## CeBiTe [P4/nmm]
GGA-PBEsol results
net magnetic moment: 0.24 μB/atom

## ZrSiSe4 [I41/a]
r2SCAN meta-GGA results
volume: 22.3 Å³/atom

## VRu3 [P6_3/mmc], +5.4% shear strain between [0001] and [11-20]
WC results
density of states within about 0.2 eV of the Fermi level: 1.305 states/eV per atom

## V2Al [Fmmm]
GGA-PBEsol results
bulk modulus: 165 GPa

## C8H4Cl2N2 [C2/c], at 4 GPa
HSE06+D3(BJ) results
mean electron effective mass: 2.38 m_e

## Nb4Ru2NiAl9 [P4mm]
PET-OMat-S (machine-learned potential) results
formation energy: -0.31 eV/atom

## ZrAl6 [Fm-3m]
HSE06 hybrid DFT results
computed band gap: 0.00 eV

## InAl4AsSb4 [Imm2], on the lattice of GaAl4AsSb4
r2SCAN meta-GGA results
hole mass (harmonic mean over directions): 0.216 m_e